DFT results

Formula; Symmetry; Functional; Remark; Energy of formation [eV per atom]
Mn-Fe-Pt-Ni compound MnFePtNi9; P4mm; GGA-PBEsol; -; -0.1
La7Ir3; P63mc; GGA-PBE; -; -0.6
Nb2MoO6; P42/mnm; GGA-PBEsol; -; -2.4
Ge3Si5; R3m; PET-OMAD-S (machine-learned potential); -; 0.0
InSb3Se2Te4; Pm; r²SCAN; doubtful: it includes the strain energy of another functional's geometry; -0.2
CdZn4Se5 (cadmium zinc selenide); I-4m2; PET-MAD-S 1.6 (machine-learned potential); -; -0.8
La-Sc-Ta compound La2ScTa; Pmm2; MACE-MPA-0 (machine-learned potential); -; 0.4
Hf2ZrGeO8; C2/m; GGA-PBEsol; -; -3.0